DFT results

Formula & Case & Theory & Result \\
\hline
ZB AlN containing 4.17% indium and 4.17% lutetium (cation basis) & stress-free, one quasi-random Al44In2Lu2N48 cell & r2SCAN+rVV10 & effective coordination number of N 3.9; mean bond length around N 1.905 angstrom \\
Hf0.5Zr0.5O2:N,F in the polar Pca21 orthorhombic phase, 3.12% N and 3.12% F anion-site substitution & stress-free, one quasi-random Hf16Zr16O60N2F2 cell & r2SCAN+rVV10 & effective coordination number of N 4.0; mean bond length around N 2.127 angstrom; effective coordination number of F 2.9; mean bond length around F 2.241 angstrom \\